ordered Ta0.5Nb0.5Tc (110) [Fm-3m], 9.0 Å thick film / SevenNet-0 (machine-learned potential) / E_surf 2.07 J/m²
Ga2AlN3 (100) [Imm2], 7.9 Å thick film / r²SCAN / E_surf 2.20 J/m²
ordered Hg0.5Zn0.5Se (10-10) [P6_3mc], 10.8 Å thick film / PBE+D4 (remark: doubtful: it includes the strain energy of another functional's geometry) / E_surf 0.37 J/m²
TiNbO4 (100) [Cmmm], 13.4 Å thick film / GGA-PBE / E_surf 0.54 J/m²
iron (Fe) [Fm-3m], (111) surface, 7.9 Å thick film / GGA-PBE (remark: doubtful) / E_surf 2.79 J/m² [measured: Fe (phase not stated): mean surface energy = 2.1 J/m² (generally measured just below melting point)]
ordered TiGa0.5Al0.5 (110) [Pmmm], 6.9 Å thick film / DFT-LDA (remark: doubtful: it includes the strain energy of another functional's geometry) / E_surf 1.90 J/m²
N-phase sodium niobium oxide (11-20), 11.0 Å thick film / PET-MAD-S 1.6 (machine-learned potential) / E_surf 0.99 J/m²
4H-elemental silver (0001) [P6_3/mmc], 4.7 Å thick film / MS2 (remark: doubtful: it includes the strain energy of another functional's geometry) / E_surf 1.04 J/m² [measured: Ag (Fm-3m): mean surface energy = 1.14 J/m² (crystal-vapor)]
ordered PtGe0.5Si0.5 (010) [P2_1/m], 7.3 Å thick film / PET-OMat-S (machine-learned potential) / E_surf 1.15 J/m²
MnP-type nickel monosilicide (100) [Pnma], 10.4 Å thick film / revPBE (remark: doubtful: it includes the strain energy of another functional's geometry) / E_surf 2.05 J/m²
ZnCdSeTe (11-20) [P3m1], 8.7 Å thick film / PET-OMat-S (machine-learned potential) / E_surf 0.08 J/m²
ordered InP0.4As0.6 (11-20) [R3m], 6.4 Å thick film / GGA-PBEsol / E_surf 0.63 J/m²
AlPdLi2 (110) [F-43m], 10.8 Å thick film / PET-OMat-S (machine-learned potential) / E_surf 0.88 J/m²
PtSTe [P3m1], (11-20) surface, 9.6 Å film / PET-OMat-S (machine-learned potential) / E_surf 0.84 J/m²
ordered Mg0.25Cd0.75S (010) [P2_1/m], 3.8 Å thick film / r²SCAN (remark: doubtful: it includes the strain energy of another functional's geometry) / E_surf 0.58 J/m²
BPS4 [I-4], (100) surface, 13.2 Å film / SevenNet-0+D3(BJ) (machine-learned potential) / E_surf 0.57 J/m²
ordered Ta0.25Nb0.75C (11-20) [R-3m], 7.9 Å thick film / GGA-PBEsol / E_surf 3.51 J/m²
AlCuAg (100) [I4mm], 7.9 Å thick film / GGA-PBE / E_surf 1.23 J/m²
FeCoB2 [Amm2], (010) surface, 8.6 Å film / SevenNet-l3i5 (machine-learned potential) / E_surf 2.71 J/m²
ordered In0.8Ga0.2P (100) [Imm2], 6.1 Å thick film / GGA-PBE (remark: doubtful: it includes the strain energy of another functional's geometry) / E_surf 0.66 J/m²
trisodium vanadate (Na3VO4) [I-42m], (100) surface, 12.5 Å thick film / GGA-PBEsol / E_surf 0.77 J/m²
WSiGe (010) [Cmmm], 8.0 Å thick film / RPBE (remark: doubtful: it includes the strain energy of another functional's geometry) / E_surf 1.48 J/m²
ferroelectric orthorhombic zirconium dioxide (100), 10.5 Å thick film / r²SCAN (remark: doubtful: it includes the strain energy of another functional's geometry) / E_surf 1.45 J/m² [measured: ZrO2 (monoclinic, P21/c): mean surface energy = 3.4 J/m² (surface enthalpy, anhydrous surface, averaged over facets, calorimetry on nanoparticles)]
ZrTiN2 [P-6m2], (11-20) surface, 4.6 Å film / PET-OMat-S (machine-learned potential) / E_surf 2.10 J/m²
rock-salt rubidium fluoride (001), 5.7 Å thick film / PBE+D3(BJ) (remark: doubtful: it includes the strain energy of another functional's geometry) / E_surf 0.26 J/m²
Ti3Nb2N5 [Immm], (001) surface, 7.6 Å film / LDA (VWN) (remark: doubtful: it includes the strain energy of another functional's geometry) / E_surf 3.06 J/m²
B33 NiHf (001), 8.0 Å thick film / GGA-PBEsol / E_surf 2.25 J/m²
WMo2 [I4/mmm], (110) surface, 11.1 Å film / SevenNet-l3i5 (machine-learned potential) / E_surf 2.85 J/m²
ordered In0.5Al0.5N (11-20) [P3m1], 5.0 Å thick film / GGA-PBEsol / E_surf 1.66 J/m²
ordered Mg0.5Cd0.5S (11-20) [P3m1], 4.1 Å thick film / revPBE+D3 (remark: doubtful: it includes the strain energy of another functional's geometry) / E_surf 0.64 J/m²
niobium dioxide (NbO2) [C2/m], (100) surface, 18.5 Å thick film / CHGNet 0.3.0 (machine-learned potential) / E_surf 0.91 J/m²
PtTiSi2 (100) [Pmn2_1], 4.0 Å thick film / GGA-PBEsol / E_surf 1.37 J/m²